DFT results

- α-cristobalite SiO2(101) with 4.9 single silanols per nm², etch step (*NH)SiF3 + HF(g) → *NH2 + SiF4(g) (HF breaking the last Si-N back bond), 1.63 nm² cell: RPBE//r2SCAN+rVV10 (remark: r2SCAN+rVV10 missed its lab check on barriers; the reference surface relaxed to a lower form; the saddle covers only part of the step) activation energy from the adsorbed state 0.80 eV, ΔE‡ measured from the separated reactants 0.57 eV, energy barrier for the back reaction from the adsorbed product complex 1.01 eV